Within PBE, Ba2TiSnO6 (space group P4/mmm) (-3% biaxial strain in the (110) plane) is found to have a volume of 13.3 Å³/atom.
elemental ruthenium (P = 2.5 GPa) was studied in LDA, where its density of states within about 0.2 eV of the Fermi level equals 0.771 states/eV per atom and its mean Fermi velocity equals 6.759 10⁵ m/s.